First-principles data

We ran r²SCAN+rVV10 on the reaction Si-N + HBr → Si-Br + H-N of one molecule with one Si-N bond in hydrogenated amorphous silicon carbon nitride (SiCN:H) with 39 at.% H (model composition Si₃₆N₂₂C₂₈H₅₄) (at one 1.76 Å bond picked for a low transition state, with the attacked Si bonded to 1 H, 1 N and 2 C, and the leaving N to 3 Si at angles of 112° and 128° to the bond, at the transition state) (remark: the glass is a bond-switching model; a higher saddle may lie on the way) and found that its Bader charge on Si at the site of attack is 2.65 e, its Bader charge of the leaving nitrogen is -2.03 e, its AIM charge on the bromine atom from the reactant molecule is -0.64 e and its AIM charge on the hydrogen atom being transferred is 0.47 e. When the reaction Si-O + HF → Si-F + H-O of one molecule with one Si-O bond in amorphous fluorinated silicon oxide (SiOF) with 7 at.% fluorine (simulation cell Si₃₆F₈O₆₈) (at the top of the barrier, for one 1.63 Å bond picked for a low TS, first shell of attacked Si: 4 O, of leaving O: 2 Si, angle at that O: 132°) is calculated with r²SCAN+rVV10 (remark: the glass is a bond-switching model; the highest of 2 saddles), the Bader charge on Si at the site of attack is 3.28 e, the Bader charge of the leaving oxygen is -1.56 e, the AIM charge on the fluorine atom from the reactant molecule is -0.80 e and the AIM charge on the hydrogen atom being transferred is 0.70 e. When the reaction Si-CH3 + NH3 → Si-NH2 + CH4 of one molecule with one Si-CH3 bond in hydrogenated amorphous silicon carbide (SiC:H) with 42% H (modelled as Si40C44H60) (at one 1.89 Å bond picked as typical, with the attacked Si bonded to 4 C, and the leaving C to 3 H and 1 Si at angles of 111°, 111° and 112° to the bond, at the transition state) is calculated with r²SCAN+rVV10 (remark: the glass is a bond-switching model), the Bader charge on Si at the site of attack is 2.66 e, the Bader charge of the leaving carbon is -0.40 e, the AIM charge on the nitrogen atom from the reactant molecule is -1.45 e and the AIM charge on the hydrogen atom being transferred is 0.51 e. We ran r²SCAN+rVV10 on the reaction Si-O + H2 → Si-H + H-O of one molecule with one Si-O bond in a-SiO₂ (prior to exposure to the molecule, single site chosen for low TS energy: bond length 1.65 Å, attacked Si bound to 4 O, leaving O bound to 2 Si at 157° to the bond) (remark: a learned potential made the glass) and found that its Bader charge on Si at the site of attack is 3.27 e and its Bader charge of the leaving oxygen is -1.64 e. We ran r²SCAN+rVV10 on the reaction Si-O + HBr → Si-Br + H-O of one molecule with one Si-O bond in amorphous organosilicate dielectric (SiCOH) averaging 0.67 methyl groups per silicon atom (simulated as Si₂₇C₁₈O₄₅H₅₄) (one 1.63 Å bond screened for a low transition-state energy, first shell of attacked Si: 3 O and 1 C, of leaving O: 2 Si at 140° from the bond, molecule at the site but not yet reacted) (remark: the glass is a bond-switching model) and found that its Bader charge on Si at the site of attack is 3.15 e, its Bader charge of the leaving oxygen is -1.64 e, its AIM charge on the bromine atom from the reactant molecule is -0.20 e and its AIM charge on the hydrogen atom being transferred is 0.20 e.